Computed values

According to r²SCAN, Br incorporated on the S sublattice (Br_S) (site 2 of 3) in wurtzite-stannite copper cadmium germanium sulfide (sublattice concentration 1/16) has a lattice constant a of 7.709 Å, a lattice constant b of 6.561 Å, a lattice constant c of 6.413 Å, a mean distance from the doped site to its 4 nearest neighbours of 2.661 Å and a change in volume per atom of 2.429 %. At the r²SCAN level, C substituting for Ge (site 2 of 7) in Sn2Si5Ge7 [P1] (1 in 14) shows a lattice constant a of 3.984 Å, a lattice constant b of 8.904 Å, a lattice constant c of 9.692 Å, a mean distance from the doped site to its 4 nearest neighbours of 2.119 Å and a change in volume per atom of -4.406 %. According to r²SCAN, Mg substituting for In in Pd2InSb [P-6m2] (1 in 8) has a lattice constant a of 4.100 Å, a lattice constant c of 5.536 Å, a mean distance from the doped site to its 6 nearest neighbours of 2.767 Å and a change in volume per atom of -0.375 %. According to r²SCAN, Ge incorporated on the Ga sublattice (Ge_Ga) (site 3 of 7) in monoclinic Ga₇P₃As₂Sb₂ [#8] (Ge doping level: 7.14%) has a lattice constant a of 17.55 Å, a lattice constant b of 4.072 Å, a lattice constant c of 9.900 Å, a mean distance from the doped site to its 4 nearest neighbours of 2.507 Å and a change in volume per atom of 1.026 %. According to PBEsol, Pb substituting for Ti in TiNb3S6 [P6322] (1 in 4) has a lattice constant a of 5.722 Å, a lattice constant c of 12.92 Å, a mean distance from the doped site to its 6 nearest neighbours of 2.897 Å and a change in volume per atom of 5.096 %. According to r²SCAN, trigonal InNbHfC [#164] has a lattice constant a of 3.247 Å, a lattice constant c of 14.61 Å, a density of 9.918 g/cm³, a mean distance to the nearest neighbour of 2.432 Å and a shortest distance between two atoms of 2.209 Å. At the r²SCAN level, trigonal HfSc₂N₃ [#164] shows a lattice constant a of 3.186 Å and a lattice constant c of 7.807 Å. At the r²SCAN level, Sb substituting for Te (site 2 of 2) in Cd3SeTe2 [P63mc] (1 in 12) shows a lattice constant a of 4.520 Å, a lattice constant c of 22.40 Å, a mean distance from the doped site to its 4 nearest neighbours of 2.771 Å and a change in volume per atom of -0.148 %. According to r²SCAN, LaAlGeO5 [C2/c] has a lattice constant a of 6.677 Å, a lattice constant b of 8.910 Å and a lattice constant c of 6.892 Å. According to r²SCAN+D3(BJ), monoclinic V₂ZrHf₂Se₁₀ [#12] has a lattice constant a of 13.77 Å, a lattice constant b of 3.636 Å, a lattice constant c of 13.96 Å and a β of the conventional cell of 91.37 °. At the r²SCAN level, Hf2Ti4In2C [I4/mmm] shows a lattice constant a of 6.231 Å, a lattice constant c of 8.147 Å, a density of 8.297 g/cm³, a mean distance to the nearest neighbour of 2.340 Å and a shortest distance between two atoms of 2.107 Å. At the r²SCAN level, Au incorporated on the Ni sublattice (Au_Ni) in orthorhombic NiRh₂YSi₂ [#74] (sublattice concentration 1/6) shows a lattice constant a of 7.148 Å, a lattice constant b of 9.197 Å, a lattice constant c of 5.571 Å, a mean distance from the doped site to its 4 nearest neighbours of 2.486 Å and a change in volume per atom of 1.856 %.